crystal, space group, system, theory, remark, me* [m_0], expt.
AgC4N3, Ima2, "2D form, 2-layer stack", rVV10, -, 1.86, -
TiIrZnGa, F-43m, -, MS-PBEl, -, 1.65, -
CdSnAt4, P21/m, -, HSE06, -, 0.27, -
Al2Se5, C2/m, "2D form, 4-layer stack", HSE06+D3, -, 0.25, -
NaAg3Al2B2S8, C2, -, EV93, -, 0.36, -
Rb2InBr5, P4/mmm, -, r2SCAN, -, 0.49, -
Sr2ScO3Cl, P4/nmm, -, r2SCAN, -, 0.52, -
1T-HfSe2, P-3m1, "2D form, layer count 1", rev-vdW-DF2, -, 0.32, -
ordered LiBr0.5I0.5, Cm, -, r²SCAN+D3(BJ)-ATM, -, 0.39, -
CdSbAsO5, P-1, -, r2SCAN, -, 1.10, -
Rb2NaLiCu2As2, Pm, -, HSE06, -, 0.33, -
CsHgBiF6, P312, -, PBEsol, doubtful, 6.13, -
Sr5N2Se2, C2/m, -, r²SCAN-L, -, 0.28, -
Li2MnTeO6, C2, -, HISS, -, 2.18, -
Cd5STe3Se, Pm, -, r2SCAN, -, 0.10, -
K2Al2SeSTe2, C2, -, PBEsol+D3(BJ), doubtful: it relaxed to a cell whose proportions differ from the given one's by over 8%, 0.26, -
Fr4NaLi3Te4, I-42m, -, r2SCAN, -, 0.22, -
CdHgV2O6, P1, -, rev-vdW-DF2, doubtful, 0.70, -
WMo2S4Te2, Cm, "2D form, layer count 1", rVV10, -, 0.54, -
SeO3, R-3c, -, mBJ, -, 0.68, -
Na2LaYTe3S, Pm, -, optB88-vdW, -, 0.49, -
LuSbI6, C2, -, SCAN+rVV10, -, 1.38, -
SrCuBiSe3, P21/m, -, BEEF-vdW, -, 0.28, -
InS, R-3m, "2D form, 4-layer stack", r²SCAN+D3(BJ)-ATM+SOC, -, 0.21, -
Ba6MoW3O18, R3, -, r2SCAN, -, 5.16, -
Sr2ScO3F, P4/nmm, -, r²SCAN+D3(BJ)-ATM, -, 0.48, -
HgIn2PbI2Cl2, Cm, -, r2SCAN, -, 0.40, -
HfSn2S4Se2, C2/m, -, HSE12s, -, 0.77, -
Tl2SnF2BrCl3, C2, -, r²SCAN+rVV10, -, 0.75, -
TiP2O6F2, P-3m1, "2D form, 2-layer stack", HISS, -, 1.04, -
HgSe, Pnma, -, LDA, -, 0.26, "HgSe (zinc blende, F-43m): electron mass = 0.03 m_e"
Ba3Sr3BiSb2Cl3, Cm, -, rev-vdW-DF2, doubtful, 0.42, -